DFT results

ScIn3S6 in R3 by r²SCAN+rVV10 -> conduction-band density of states effective mass 0.55 mₑ, hole DOS mass 3.87 mₑ, minimum interband spacing to the next-higher band over near-edge electron states 0.98 eV, minimum directional electron effective mass 0.42 mₑ, heaviest principal electron mass 0.91 mₑ, splitting between the spin-up and spin-down conduction band minima 0.00 eV
zinc blende GeSi in F4̄3m, #216 by r²SCAN -> conduction-band density of states effective mass 1.20 mₑ, hole DOS mass 0.95 mₑ, minimum interband spacing to the next-higher band over near-edge electron states 0.30 eV, minimum directional electron effective mass 0.29 mₑ, heaviest principal electron mass 0.29 mₑ, splitting between the spin-up and spin-down conduction band minima 0.00 eV
MoSb₁₄O₂₄ in P1, #1 by a calculation of effective masses (r²SCAN on HSE06's structure, without spin-orbit coupling) -> conduction-band density of states effective mass 5.01 mₑ, hole DOS mass 12.56 mₑ, avg. mh* 39.87 mₑ, minimum interband spacing to the next-higher band over near-edge electron states 0.03 eV, minimum directional electron effective mass 2.62 mₑ, heaviest principal electron mass 8.41 mₑ
Ba2ZnTeO6 in Fm-3m by r²SCAN, without spin-orbit coupling, at 300 K -> conduction-band density of states effective mass 0.25 mₑ, hole DOS mass 7.16 mₑ